Relaxed structures from a DFT study of interstitial Si near the interface of HfO2/SiO2 on Si(001)

They can include metastable forms and reference structures, such as a clean host or a free molecule. Learned potentials proposed many of the starting structures, and made any amorphous part.

A periodic cell (H8Hf66O260Si245, charge +2), relaxed in HSE06:
579
Lattice="10.8885 10.8885 0 -10.8885 10.8885 0 1.0762 -0.3654 37.9438" pbc="T T T"
O -2.557 8.095 0.224
O -8.028 13.597 0.163
O 2.865 13.598 0.169
O -2.559 18.985 0.228
Si -1.417 9.249 0.263
Si -6.851 14.721 0.286
Si 4.039 14.725 0.291
Si -1.418 20.138 0.268
Si 1.6 1.71 0.411
Si 2.013 7.035 0.369
Si -6.774 9.375 0.425
Si 4.114 9.372 0.427
Si 1.603 12.602 0.421
Si 2.013 17.926 0.364
Si -3.676 6.954 0.495
Si -3.678 17.844 0.502
Si -1.702 3.558 0.615
Si -3.374 12.668 0.568
Si 7.514 12.67 0.573
Si -1.703 14.446 0.618
Si 0.254 8.131 1.545
Si 0.253 19.018 1.545
Si -8.054 10.927 1.618
Si 2.836 10.926 1.621
Si 3.032 5.444 1.714
Si -5.246 8.176 1.743
Si 5.641 8.176 1.75
Si -2.399 10.889 1.71
Si 8.487 10.89 1.713
Si -5.208 13.651 1.656
Si 5.681 13.653 1.661
Si 3.03 16.335 1.714
Si -2.57 5.368 1.801
Si -2.572 16.255 1.805
Si 0.108 2.744 1.851
Si 0.108 13.634 1.857
Si -1.092 6.777 2.991
Si -9.353 9.517 2.994
Si 1.537 9.515 2.997
Si -3.847 9.555 3.041
Si 7.041 9.556 3.045
Si 4.28 12.25 2.976
Si -6.61 12.25 2.973
Si -1.093 17.665 2.993
Si 1.566 4.141 3.062
Si -6.541 6.785 3.12
Si 4.346 6.782 3.124
Si 1.567 15.032 3.064
Si -1.098 1.276 3.188
Si -3.955 4.09 3.157
Si -1.099 12.163 3.188
Si -3.959 14.977 3.157
Si -2.532 2.691 4.433
Si 0.221 5.471 4.434
Si -2.474 8.148 4.361
Si -7.969 8.175 4.379
Si 2.919 8.172 4.385
Si -5.251 10.899 4.376
Si 5.637 10.899 4.381
Si -7.953 13.612 4.37
Si -2.533 13.578 4.432
Si 2.936 13.611 4.37
Si 0.219 16.36 4.436
Si -2.477 19.037 4.364
Si -5.239 5.452 4.529
Si -10.625 10.819 4.488
Si 0.264 10.818 4.489
Si -5.241 16.338 4.532
Si -1.147 4.074 5.766
Si 4.256 4.063 5.798
Si -3.823 6.819 5.792
Si 1.574 6.824 5.777
Si -6.596 9.528 5.751
Si -1.144 9.478 5.787
Si 4.295 9.525 5.757
Si -9.275 12.245 5.777
Si -3.901 12.234 5.773
Si 1.614 12.243 5.778
Si 6.991 12.234 5.775
Si -1.149 14.963 5.765
Si 4.259 14.953 5.793
Si -3.827 17.709 5.794
Si 1.575 17.718 5.771
Si -1.144 20.369 5.787
Si 0.223 2.712 7.125
Si 2.917 5.453 7.133
Si -5.218 8.176 7.124
Si 5.668 8.173 7.135
Si -7.928 10.892 7.149
Si -2.515 10.869 7.103
Si 8.371 10.867 7.107
Si -5.243 13.601 7.131
Si 0.221 13.597 7.121
Si 5.643 13.601 7.13
Si 2.915 16.343 7.123
Si -2.488 5.433 7.153
Si 0.213 8.141 7.159
Si 2.958 10.889 7.151
Si -2.492 16.322 7.15
Si 0.214 19.03 7.156
Si -1.16 1.341 8.465
Si -3.879 4.065 8.484
Si 1.57 4.092 8.489
Si -6.588 6.796 8.471
Si -1.138 6.786 8.53
Si 4.297 6.793 8.488
Si -9.309 9.516 8.483
Si -3.852 9.529 8.489
Si 1.578 9.512 8.489
Si 7.041 9.527 8.498
Si -1.165 12.233 8.464
Si 4.324 12.249 8.514
Si -6.567 12.251 8.514
Si -3.885 14.961 8.484
Si 1.568 14.986 8.477
Si -1.142 17.68 8.522
Si 2.968 2.764 9.838
Si -5.239 5.429 9.841
Si -7.928 8.165 9.84
Si 11.069 10.849 9.822
Si 0.178 10.853 9.816
Si -2.53 13.59 9.834
Si 2.954 13.649 9.825
Si 8.353 13.573 9.839
Si 0.222 5.429 9.881
Si 5.656 5.434 9.854
Si -2.512 8.165 9.87
Si 2.953 8.166 9.856
Si 8.379 8.156 9.877
Si -5.176 10.9 9.856
Si 5.698 10.889 9.859
Si 0.207 16.308 9.864
Si 1.577 1.352 11.069
Si 1.565 12.25 11.068
Si -1.185 4.049 11.176
Si -3.902 6.797 11.2
Si 1.586 6.808 11.224
Si 6.991 6.804 11.216
Si -6.525 9.524 11.177
Si 4.36 9.515 11.192
Si -1.202 14.963 11.185
Si 1.577 17.7 11.183
Si 4.323 4.098 11.266
Si -1.172 9.523 11.255
Si 9.726 9.52 11.261
Si 7.044 12.216 11.271
Si -3.856 12.252 11.265
Si 4.327 14.976 11.251
Si 0.194 2.632 12.425
Si -7.893 10.953 12.409
Si 2.967 10.951 12.393
Si 0.173 13.529 12.417
Si -2.539 5.444 12.54
Si 2.979 5.514 12.606
Si -5.189 8.182 12.622
Si 0.219 8.167 12.59
Si 5.683 8.168 12.63
Si -5.19 13.622 12.65
Si 5.664 13.57 12.631
Si -2.546 16.34 12.565
Si 2.924 16.364 12.558
Si 0.238 19.033 12.582
Si 8.337 10.816 12.691
Si -2.525 10.876 12.661
Si 1.547 4.028 13.69
Si -9.142 9.532 13.744
Si 1.517 14.912 13.704
Si 1.671 9.599 13.758
Si -1.157 6.759 13.927
Si 9.847 12.134 13.898
Si -6.593 12.212 13.918
Si -1.094 12.218 13.93
Si 4.279 12.172 13.926
Si -1.158 17.689 13.925
Si 7.127 14.87 13.972
Si -3.869 15.013 14.027
Si 4.24 17.762 13.982
Si 4.255 6.923 14.056
Si -3.859 9.524 14.108
Si 7.008 9.46 14.15
Si 2.631 2.514 15.069
Si 0.07 5.141 15.076
Si -5.019 5.616 15.087
Si 2.634 13.4 15.05
Si 0.041 16.06 15.067
Si 0.626 0.126 15.164
Si -2.066 2.861 15.214
Si 3.282 8.778 15.236
Si -5.733 10.442 15.249
Si 5.111 10.389 15.237
Si 0.569 11.084 15.164
Si -2.168 13.853 15.193
Si 5.856 5.767 15.317
Si -7.515 8.768 15.312
Si -2.6 7.922 15.407
Si 8.249 7.834 15.464
O 1.594 1.362 15.584
O 1.574 12.293 15.605
O -1.012 4.031 15.675
O -1.043 14.961 15.665
O 7.072 6.755 15.769
O -4.048 6.939 15.778
H 0.845 16.686 16.14
H 0.84 5.795 16.152
O 3.023 3.343 16.4
O 3.079 14.222 16.389
O 8.212 13.018 16.535
O -2.727 13.078 16.515
O 0.319 10.276 16.567
H 5.392 10.834 16.632
H -5.429 10.85 16.649
O 0.348 21.11 16.564
O 5.109 5.406 16.712
O 2.502 8.693 16.706
O 2.535 19.549 16.738
O 5.201 16.557 16.765
Si -5.347 7.446 16.91
O -2.044 8.079 16.94
O -1.952 18.992 16.934
Si 1.298 9.41 17.553
Si 1.299 20.252 17.577
O 6.462 14.502 17.659
Si 2.568 14.272 17.932
O -4.432 14.44 17.879
Si 2.568 3.406 17.955
O -0.863 5.956 17.961
Si -3.045 13.617 18.012
Si 7.839 13.643 17.984
O 1.063 14.883 18.049
O -0.846 16.812 17.972
O 1.044 4.009 18.064
Si 5.305 4.657 18.124
Si 5.329 15.523 18.14
Si -1.103 7.539 18.196
O 0.32 8.289 18.19
Si -1.095 18.397 18.192
O 0.354 19.124 18.226
O -1.714 3.55 18.454
O -8.244 12.808 18.549
O -1.678 14.381 18.476
O 3.826 15.152 18.549
O 3.81 4.228 18.619
Si -0.405 4.538 18.636
O 2.69 12.826 18.601
Si -0.399 15.394 18.641
O -8.929 10.285 18.716
O 1.967 10.309 18.715
O -3.456 12.415 18.98
O 7.316 12.556 19.022
O -4.89 5.55 19.265
O 5.942 5.582 19.282
Si -8.836 11.687 19.537
O -1.887 7.8 19.605
Si 2.078 11.689 19.578
O -1.88 18.648 19.607
O 0.553 1.312 19.893
O 0.57 12.199 19.913
O -4.239 10.105 19.989
O 6.632 10.166 19.972
O -0.199 4.784 20.196
O -0.171 15.635 20.203
Si -3.363 11.459 20.27
Si 7.479 11.532 20.27
O -1.762 11.189 20.424
O 9.086 11.274 20.357
Si -4.499 5.237 20.839
Si -4.51 16.124 20.807
O -7.961 11.529 20.869
O 2.936 11.532 20.921
Si -0.539 1.098 21.041
O -3.074 4.56 21.085
Si -0.51 11.961 21.067
O -3.067 15.477 21.089
Si -1.691 8.052 21.211
Si -1.698 18.913 21.205
Hf 5.989 8.874 21.306
Hf -4.92 8.87 21.358
O -5.613 15.097 21.437
O 5.237 15.127 21.406
O -4.502 6.734 21.453
O 6.364 6.715 21.485
O -0.504 8.983 21.573
O 3.209 16.714 21.634
O -0.543 19.894 21.55
O 3.247 5.808 21.663
O -6.781 8.278 21.718
O -3.809 12.102 21.67
O 7.061 12.151 21.68
Hf -1.177 4.525 21.838
Hf -1.172 15.394 21.835
O -0.874 2.482 21.886
O 4.156 8.282 21.889
O -0.872 13.345 21.9
O -1.587 6.63 22.038
O -3.022 8.627 22.043
O 7.848 8.606 22.015
O 1.572 7.771 22.14
O -1.569 17.511 22.061
O 1.525 18.661 22.12
O 2.858 3.192 22.172
Si 3.885 4.421 22.199
O 2.846 14.099 22.201
Si 3.855 15.341 22.194
O 10.958 11.213 22.326
Si 2.995 18.162 22.313
Si 3.022 7.236 22.372
O 0.115 11.203 22.354
O -5.551 10.345 22.61
O 5.382 10.33 22.585
Hf -7.741 11.977 22.784
Hf 3.175 11.999 22.862
O 0.388 4.86 23.141
Hf 0.705 9.284 23.129
Hf 0.665 20.181 23.102
O 0.386 15.731 23.155
Hf -3.299 6.74 23.32
O -8.323 10.014 23.273
O 2.595 10.017 23.335
Hf -3.321 17.563 23.312
Hf -4.315 11.781 23.569
Hf 6.529 11.803 23.573
O -5.997 12.884 23.608
O 4.903 12.93 23.613
O 1.562 1.855 23.692
O 1.572 12.758 23.732
O 3.831 4.652 23.849
O -4.426 5.124 23.752
O 3.809 15.619 23.829
O -4.424 15.943 23.825
O -2.04 4.929 23.926
O -2.041 15.787 23.932
Hf -0.479 1.595 23.951
O 3.347 7.246 24.04
O 5.876 7.649 24.036
O -5.027 7.72 23.969
Hf -0.458 12.478 23.968
O -2.492 12.918 24.018
O 8.374 12.938 24.003
O 3.339 18.221 23.995
Hf 4.445 9.23 24.128
Hf 1.838 3.865 24.17
Hf -6.489 9.295 24.175
Hf 1.855 14.763 24.194
O 0.572 7.861 24.645
O 0.549 18.765 24.63
Hf -0.466 6.072 24.743
O -0.254 10.655 24.747
O 10.622 10.663 24.724
Hf -0.483 16.956 24.729
O -2.156 7.495 24.791
O -2.177 18.351 24.777
O -4.678 10.201 24.923
O 6.213 10.179 24.889
Hf 5.032 16.903 24.944
Hf 5.034 5.961 24.991
Hf -3.397 14.54 25.022
Hf 7.476 14.568 24.954
O -7.189 11.251 25.075
O 3.727 11.332 25.123
O 0.109 3.115 25.245
O 0.115 14.005 25.275
O 1.372 5.515 25.456
O 1.367 16.434 25.455
O -4.317 12.607 25.556
O 6.557 12.604 25.586
Hf -6.353 13.123 25.733
O 5.591 15.005 25.818
O 2.704 3.04 25.88
O 2.72 13.947 25.899
O -5.312 14.937 25.928
Hf 2.148 7.344 26.009
O 3.697 8.797 26.009
Hf 4.585 13.172 25.99
Hf 2.124 18.274 25.967
O -7.193 8.82 26.057
O -4.2 6.305 26.288
O 6.686 6.299 26.33
O 3.747 6.059 26.511
O 8.602 9.768 26.51
O 3.734 16.979 26.476
O -1.106 6.027 26.61
O -2.293 9.805 26.551
O -1.107 16.925 26.61
Hf -2.601 7.604 26.795
Hf 8.287 7.61 26.785
Hf -0.369 10.468 26.797
Hf 10.497 10.475 26.776
Hf 6.794 10.644 26.76
Hf -4.087 10.654 26.802
O 1.446 0.819 26.854
O -2.913 3.769 26.859
O 1.256 9.136 26.873
Hf -7.896 10.516 26.943
Hf 3.014 10.477 26.901
O 1.46 11.693 26.878
O -2.904 14.679 26.916
O 1.247 20.052 26.862
O -0.964 1.505 27.021
O -0.957 12.386 27.048
Hf 0.92 2.753 27.157
Hf 0.939 13.627 27.161
O 4.771 11.589 27.406
O -6.205 11.809 27.357
O -4.382 8.798 27.563
O 6.503 8.824 27.588
Hf 6.473 15.761 27.805
Hf -4.389 15.838 27.896
O 1.887 17.848 28.043
O 1.93 6.922 28.066
O -0.951 7.943 28.054
O 5.016 14.174 28.055
O -0.951 18.843 28.052
O -0.522 3.943 28.201
O 7.326 11.966 28.21
O -3.626 12.054 28.198
O -0.49 14.837 28.21
O 2.241 3.8 28.319
O 2.289 14.692 28.314
Hf -2.014 13.424 28.385
Hf 8.851 13.41 28.367
O -5.983 14.569 28.447
Hf 3.355 5.495 28.494
O -2.913 6.158 28.508
Hf 3.258 16.457 28.454
O -2.883 17.083 28.55
Hf -0.973 5.876 28.763
O -5.717 6.288 28.812
Hf -0.952 16.774 28.759
O 5.203 6.401 28.853
O -8.171 9.749 28.887
O 2.773 9.712 28.869
O -0.272 10.349 28.875
O 10.591 10.373 28.859
Hf 0.818 8.523 28.978
Hf 0.776 19.45 28.984
Hf 5.646 12.628 29.239
Hf -5.29 12.814 29.2
O 0.917 1.892 29.355
Hf -5.125 8.265 29.379
Hf 5.762 8.33 29.414
O 0.924 12.787 29.362
O -3.598 14.381 29.414
O 7.253 14.36 29.388
O -5.486 10.416 29.593
O 5.42 10.481 29.742
O -7.14 12.395 29.905
O 3.727 12.388 29.89
O 0.166 6.948 30.116
O 0.182 17.838 30.112
Hf 2.358 2.974 30.204
Hf 2.371 13.864 30.205
O -1.618 12.787 30.269
O 9.255 12.801 30.259
O 2.902 5.108 30.379
O -3.532 8.178 30.387
O 7.366 8.197 30.403
O 2.94 15.992 30.358
Hf -7.251 10.358 30.506
Hf 3.573 10.358 30.536
Hf 0.001 11.397 30.583
Hf 10.879 11.406 30.585
O -1.365 4.67 30.761
O -1.356 15.556 30.765
O -6.489 8.443 30.864
O 4.387 8.473 30.901
O 0.917 9.371 30.882
O 0.837 20.271 30.89
O -5.038 13.404 31.244
O 5.834 13.404 31.241
Hf -2.966 14.149 31.406
Hf 7.907 14.15 31.384
O 1.94 0.861 31.594
O 1.055 3.701 31.648
O 1.944 11.748 31.612
O 1.067 14.604 31.643
Si -3.181 8.412 31.946
Si -0.314 4.505 31.968
Si 7.708 8.415 31.963
Si -0.305 15.396 31.971
O 3.501 3.39 32.071
O -3.82 4.941 32.091
Hf 0.273 7.873 32.14
O 3.499 14.278 32.073
O -3.814 15.825 32.106
Hf 0.262 18.762 32.149
O -1.718 7.863 32.199
O -1.722 18.738 32.218
O 2.393 7.218 32.27
O -3.429 9.963 32.299
O 7.472 9.965 32.32
O -1.014 10.992 32.267
O 9.872 11.031 32.281
O 2.396 18.112 32.253
Hf 2.508 5.194 32.459
Si -6.064 13.493 32.515
Si 4.823 13.493 32.521
Hf 2.517 16.088 32.45
O 0.348 5.82 32.615
O -3.075 12.605 32.628
O 7.795 12.616 32.621
O 0.354 16.71 32.62
O -7.664 9.847 32.664
O 3.205 9.847 32.705
O -4.383 7.604 32.779
O 6.503 7.605 32.788
Si -2.483 11.143 32.916
Si 8.402 11.161 32.924
O -6.634 12.01 32.872
O 4.248 12.015 32.895
O 4.732 5.96 32.959
Hf -6.83 7.958 32.957
Hf 4.055 7.958 32.97
Si -8.144 11.367 32.974
Si 2.741 11.37 33.003
O 4.733 16.85 32.95
O -1.106 3.594 33.084
Si -4.508 5.951 33.108
Si 6.378 5.952 33.115
O -1.097 14.48 33.085
O 0.295 8.71 33.938
O -5.461 14.194 33.856
O 5.423 14.202 33.859
O 0.295 19.604 33.943
O 1.933 0.771 34.303
O 1.919 11.673 34.321
O 2.437 5.211 34.421
O 2.445 16.106 34.409
O -3.699 5.841 34.519
O -2.631 10.954 34.538
O 8.254 10.972 34.545
O -3.705 16.733 34.529
Si -0.895 3.432 34.74
Si -0.895 14.321 34.744
O 3.416 7.625 34.827
O 3.418 18.52 34.811
O 0.625 2.867 35.093
O 0.626 13.771 35.105
O 3.489 2.515 35.343
O -1.251 4.902 35.3
O -1.627 7.453 35.261
O -2.083 13.382 35.261
O 8.8 13.395 35.269
O -1.261 15.787 35.302
O -1.625 18.34 35.267
Si 1.959 1.933 35.444
Si 2.445 6.459 35.441
Si -0.134 8.129 35.369
O 3.485 13.415 35.353
Si -5.777 13.667 35.38
Si 5.108 13.678 35.385
Si 2.45 17.352 35.432
Si -0.133 19.018 35.373
Si -2.4 6.05 35.483
O -4.681 12.453 35.521
O 6.203 12.465 35.529
Si 1.957 12.835 35.459
Si -2.405 16.94 35.49
Si -3.071 12.125 35.557
Si 7.813 12.138 35.566
O 0.941 6.984 35.74
O 0.946 17.873 35.734
O -0.086 9.206 36.617
O -5.455 14.666 36.631
O 5.431 14.676 36.637
O -0.084 20.093 36.622
O 1.876 1.236 36.907
O 2.871 5.892 36.906
O 1.873 12.135 36.919
O 2.879 16.786 36.897
O -3.021 5.984 36.984
O -3.023 16.874 36.991
O -2.734 11.67 37.062
O 8.15 11.676 37.068
H -0.145 3.621 37.231
H -5.051 9.585 37.162
H 5.84 9.581 37.164
H -0.145 14.514 37.236
O -6.785 7.881 37.902
O 4.105 7.877 37.904
